Calculated properties

alpha-Al2O3 [R-3c], Y on Al's site next to interstitial O, charge -1, spin 1/2, about C1 symmetry, nucleus: Al with 6 O at 1.84 to 2.02 Å, 1.84 Å from the atom with the most spin / r2SCAN on HSE06 geometries (remark: this charge is never the stable one) / ²⁷Al C<sub>Q</sub> -5.01 MHz / spin-up minus spin-down electron count in the atom's Voronoi cell -0.007 electrons
w-AlN, substitutional Ta impurity at the Al site, charge +1, spin 1/2, about Cs symmetry, nucleus: Al with 4 N at 1.86 to 1.93 Å, 2.99 Å from the atom with the most spin, mean of 2 alike / DD-PBE0 on HSE06 geometries / ²⁷Al C<sub>Q</sub> 7.30 MHz / spin-up minus spin-down electron count in the atom's Voronoi cell 0.009 electrons